First-principles data

Formula; Symmetry; System; Method; Remark; Result
B19 PtMo; -; uniaxial ε_[001] = +1%, ε_⊥ = 0; MEAM (force field); -; "energy relative to the unstrained structure 1.604 meV atom⁻¹; uniaxial stress (+ tensile, − compressive) 3.381 GPa"
Fe2P-type Pt2Ge; P-62m, hexagonal; -; r2SCAN-L; doubtful: it includes the strain energy of another functional's geometry; formation enthalpy -0.30 eV atom⁻¹
NiGeO3; R3c; -; r2SCAN50; not the ground state; magnetic moment 0.40 μB per atom
ZrTaNb4N6; P-6m2; -; DFT-LDA; -; electronic density of states near the Fermi level (within about 0.4 eV) 0.257 states/eV per atom
HfNH; F-43m; -; PET-OMAD-S (machine-learned potential); -; "G_VRH 120.4 GPa; isotropic Young's modulus in the Voigt–Reuss–Hill (VRH) scheme 298.9 GPa; elastic stiffness c11 376.5 GPa; elastic stiffness c12 100.6 GPa; elastic stiffness c44 109.9 GPa; Poisson's ratio (Voigt–Reuss–Hill average) 0.241"
Fr2PdH6; Fm-3m; at 4 GPa; DFT (PBEsol); -; static dielectric constant 5.5
Pd3ScMg2; P4/mmm, tetragonal; -; r2SCAN meta-GGA; -; "unit cell dimension a 3.252 Å; lattice constant c 9.371 Å; mass density 6.919 g/cm^3; average distance from each atom to its closest neighbor 2.772 Å; shortest Sc–X distance (X in the first shell) 2.797 Å; largest Sc–ligand distance in the first coordination shell 2.797 Å"
Zn3BaO4; Cmmm, orthorhombic; -; DFT (PBEsol); doubtful: the gap is so narrow that the bands may be inverted; average electron effective mass 0.32 m_0